First-principles data

| formula | symmetry | case | method | remark | vacuum work function [eV] |
|---|---|---|---|---|---|
| TiAl2 | Pmmn | (100) surface, 7.7 Å film | r²SCAN | - | 3.7 |
| V2Sn (100) | I4/mmm, No. 139 | 8.1-Å-thick slab | LDA | - | 4.1 |
| Nb2FePd | P4/mmm | (110) surface, 6.0 Å film | HSE06 | - | 4.1 |
| VW2 | I4/mmm | (001) surface, 13.9 Å film | r²SCAN | - | 4.3 |
| CoNi4Cu5 (100) | C2/m, No. 12 | 12.4-Å-thick slab | HISS | doubtful | 4.2 |
| ordered ScSe0.5S0.5 (11-20) | R3m, No. 160 | 9.1-Å-thick slab | r2SCAN+rVV10 | - | 3.3 |
| WCoPt2 | I4/mmm | (100) surface, 3.8 Å film | HSE03 | - | 5.2 |
| La6CN2 (110) | P-1, No. 2 | 12.4-Å-thick slab | r²SCAN | doubtful: the cells may differ in a second way, such as a distortion that only some of them made, so their differences needn't come from the stated change | 2.6 |
| Zr6MoRh (100) | I4/mmm, No. 139 | 4.6-Å-thick slab | r2SCAN+D3(BJ)-ATM | - | 3.9 |
| Rh2AgSn4 (10-11) | R-3m, No. 166 | 3.6-Å-thick slab | PBEsol | - | 4.3 |
| TaCo5Al4 (110) | P4/mmm, No. 123 | 7.9-Å-thick slab | BLYP | - | 4.0 |
| Ti3AuAl2 (010) | Cmmm, No. 65 | 5.9-Å-thick slab | HSE06 | - | 4.0 |